DFT results

Ru [P6_3/mmc], Pb substituting for Ru at the I2 intrinsic stacking fault on (0001)
functional: RPBE on r2SCAN geometries
remark: not checked against measurements; the reference site may not be converged
segregation energy (on the site nearest the fault plane, negative if bound): -0.972 eV

OZn [P6_3mc], In_Zn at the inversion domain boundary with the IDB* structure on the (10-10) plane, charge +1
functional: HSE06 on r2SCAN geometries
remark: not checked against measurements
segregation energy (on the site nearest the fault plane, negative if bound): 0.036 eV
segregation energy (on the lowest site near the fault, negative if bound): -0.029 eV